DFT results

compound	space group	system	functional	remark	surface energy σ [J/m2]	expt.
Fe2O3	R-3c	(0001) surface, 8.9 Å film	DFT (PBE)	-	1.06	Fe2O3 (R-3c): mean surface energy 1.357 J/m²
manganese ditelluride (MnTe2)	Fd-3m	(001)-oriented surface, d_slab = 8.2 Å	DFT (PBE)	-	0.31	-
rocksalt titanium carbide(110) surface	Fm-3m	d_slab = 6.1 Å	DFT (PBE)	-	3.50	TiC (Fm-3m): mean surface energy 1.19 J/m² (polycrystal)
AlB2-type lutetium diboride(11-20) surface	P6/mmm	d_slab = 9.6 Å	rev-vdW-DF2	doubtful: it includes the strain energy of another functional's geometry	2.78	-
ordered InP0.5Sb0.5(11-20) surface	R3m	d_slab = 6.7 Å	DFT-LDA	-	0.63	-
MnP-type platinum silicide(001) surface	-	d_slab = 8.9 Å	DFT (PBEsol)	-	1.73	-
SrCu2O3 (strontium copper oxide)	Pmmn	(100)-oriented surface, d_slab = 9.9 Å	r2SCAN meta-GGA	-	1.04	-
TiWGa6	C2/m	(010) surface, 5.7 Å film	r2SCAN meta-GGA	doubtful: it includes the strain energy of another functional's geometry	1.51	-
PtNiGeSi(010) surface	Pmc2_1	d_slab = 5.9 Å	DFT (PBEsol)	-	2.04	-
Pb4SnSe5 (lead tin selenide)	I4/mmm	(100)-oriented surface, d_slab = 4.3 Å	PET-OMat-S (machine-learned potential)	-	0.17	-
ordered AlP0.5Sb0.5(010) surface	Cm	d_slab = 8.3 Å	DFT-LDA	doubtful: it includes the strain energy of another functional's geometry	0.81	-
gray antimony (Sb)	-	(10-11)-oriented surface, d_slab = 10.8 Å	DFT (PBEsol)	doubtful: it includes the strain energy of another functional's geometry	0.44	-
Ga2AlSb3 (gallium aluminum antimonide)	P3m1	(11-20)-oriented surface, d_slab = 4.4 Å	DFT (PBE)	-	0.39	-
monoclinic GaAlO3(100) surface	-	d_slab = 17.7 Å	DFT (PBEsol)	-	0.56	-
B11 TiAg(110) surface	-	d_slab = 8.1 Å	r2SCAN meta-GGA	doubtful: it includes the strain energy of another functional's geometry	1.80	-
Mn-Au-Al compound MnAu2Al	Fm-3m	(110)-oriented surface, d_slab = 9.0 Å	DFT (PBE)	-	0.97	-
ordered In0.75Ga0.25N(010) surface	Cm	d_slab = 6.9 Å	DFT (PBEsol)	-	1.41	-
YB12	Fm-3m	(001) surface, 7.5 Å film	PET-OMat-S (machine-learned potential)	-	3.34	-
D022 TaAl3	I4/mmm	(100) surface, 5.8 Å film	RPBE	doubtful: it includes the strain energy of another functional's geometry	1.92	-
GeBi2S2Te2(10-11) surface	R-3m	d_slab = 3.5 Å	r2SCAN meta-GGA	doubtful: it includes the strain energy of another functional's geometry	0.27	-
ordered Zr0.2Ti0.8N(001) surface	I4/m	d_slab = 4.3 Å	PET-OMat-S (machine-learned potential)	-	1.14	-
MoPt2-type VNi2(001) surface	-	d_slab = 3.8 Å	DFT-LDA	doubtful: it includes the strain energy of another functional's geometry	3.39	-
Au-Ag compound AuAg	R-3m	(11-20)-oriented surface, d_slab = 5.8 Å	SevenNet-0 (machine-learned potential)	-	0.88	-
Re2C (rhenium carbide)	P6_3/mmc	(10-10)-oriented surface, d_slab = 5.0 Å	PBEsol+SOC	doubtful: it includes the strain energy of another functional's geometry	3.41	-